Crystal, Symmetry, Case, Theory, Remark, Result
cubic Cr3 Ge1, "Pm3̄n, No. 223", "point defect Zn_{Cr}, 1 in every 24 substituted", DFT (LDA), doubtful: it includes the strain energy of another functional's geometry, substitution energy 1.65 eV
LaCoNiAs2, I-4m2, "(100) surface, 4.1 Å film", DFT-PBEsol, -, density of states within about 0.2 eV of the Fermi level 0.565 states/eV per atom; largest spin moment on one atom 0.000 μB
hexagonal Ge1 Hf6 Sn2, "P6̄2m, No. 189", "(101̄0) facet, slab thickness = 6.5 Å", SG4, -, density of states within about 0.2 eV of the Fermi level 1.330 states/eV per atom
hexagonal Au2 Ga1 Mg1, "P6₃/mmc, No. 194", "(101̄0) facet, slab thickness = 3.8 Å", vdW-DF-cx, doubtful, density of states within about 0.2 eV of the Fermi level 0.328 states/eV per atom
post-perovskite magnesium metagermanate, "Cmcm, No. 63", -, DFT-HSE06, -, lattice constant a 2.805 Å; lattice constant b 9.337 Å; lattice constant c 6.923 Å
MgSc2InN, P4/mmm, -, DFT (LDA), -, density of states within about 0.4 eV of the Fermi level 0.293 states/eV per atom
Ag4Pd2InSb, Immm, -, PET-OMAD-S (machine-learned potential), -, formation energy -0.12 eV per atom
orthorhombic Ba1 Mg1 S2, "Pnma, No. 62", "(100) facet, slab thickness = 3.6 Å", r2SCAN+SOC, -, ionization potential 4.88 eV
monoclinic Bi2 Ga1 Sb1 Te6, "Pm, No. 6", -, r2SCAN+rVV10, -, density of states within about 0.2 eV of the Fermi level 0.054 states/eV per atom
monoclinic Pt2 Te3, "C2/m, No. 12", "point defect Mg_{Pt} (next to 3 Pt and 3 Te), 1 in every 12 substituted", TM, -, density of states within about 0.4 eV of the Fermi level 0.368 states/eV per atom
tetragonal Al3 La2 Pt4 Sn1, "P4̄m2, No. 115", "point defect La_{Al}× (4-fold site), pure-element reservoirs, 30-atom supercell", DFT-HSE06, doubtful: it includes the strain energy of another functional's geometry, formation energy 0.89 eV
tetragonal Ni2 Se2 Tl1, "I4/mmm, No. 139", "(101) facet, slab thickness = 7.3 Å", DFT (LDA), -, work function 4.91 eV
NbV2, Fd-3m, "W substituting for Nb, 1 in 8", rSCAN, -, density of states within about 0.4 eV of the Fermi level 1.190 states/eV per atom
tetragonal Co2 Fe3 Rh1, "P4/mmm, No. 123", -, DFT-HSE06, doubtful: it includes the strain energy of another functional's geometry, formation energy -0.45 eV per atom
monoclinic Al6 As5 Ga2 Sb3, "Cm, No. 8", "point defect As_{Ga}× (next to 2 As and 2 Sb), supercell size: 32 atoms", DFT-HSE06, doubtful, computed widest gap near the Fermi level 0.251 eV
tetragonal Au2 Ir1 Mg3, "P4/mmm, No. 123", -, PET-OMat-S (machine-learned potential), -, bulk modulus 94 GPa